| compound | space group | theory | result |
|---|---|---|---|
| Ra(IO₃)₂ | C2/c | PBE | D_calc 5.08 g cm⁻³; atomization energy per atom 3.54 eV per atom |
| LiCoH₃ | Pm3̄m | r2SCAN | D_calc 3.42 g cm⁻³; decomposition energy ΔE_d (compound minus competing phases) -33 meV per atom; atomization energy per atom 2.90 eV per atom; total density of states (TDOS) at E_F 0.06 per eV per atom |
| LiSr₂AlSn₂ | Pmc2₁ | PBE | D_calc 4.44 g cm⁻³; decomposition energy ΔE_d (compound minus competing phases) -19 meV per atom; atomization energy per atom 2.97 eV per atom; total density of states (TDOS) at E_F 0.17 per eV per atom |
| MnZnGa | I4mm | r2SCAN | D_calc 7.23 g cm⁻³; decomposition energy ΔE_d (compound minus competing phases) 90 meV per atom; atomization energy per atom 2.59 eV per atom; total density of states (TDOS) at E_F 0.35 per eV per atom |